Calculated properties

| compound | case | functional | remark | intrinsic activation energy of the surface step, from the adsorbed reactant [eV] |
|---|---|---|---|---|
| adsorbed (CH₃)₃CNH₂ → adsorbed CH₃C(CH₂)(CH₃)NH₂ + adsorbed H on Rh(111) bearing 2.5 Me-amd ligands per nm² | 1.57 nm² cell, Me-amd: N,N'-dimethylacetamidinate | optB88-vdW//rev-vdW-DF2 | the same calculation in rev-vdW-DF2 missed its lab check on clean surfaces' barriers | 0.84 |